Within WC, ordered Ta0.75Nb0.25 (Cmcm) (sheared by +3.38% between the [001] and [100] axes) is found to have an average DOS within approximately ±0.2 eV of the Fermi level of 1.363 states/eV per atom.
BiAs5Se6Te3 (P3m1) was studied in rev-vdW-DF2, where its E_form equals -0.08 eV atom⁻¹.
Within optPBE-vdW, Sr2YO3F (P4/nmm) is found to have an average electron effective mass of 0.44 mₑ.
RhCu5 (P4/mmm) was studied in TM, where its average DOS within approximately ±0.2 eV of the Fermi level equals 0.680 states/eV per atom.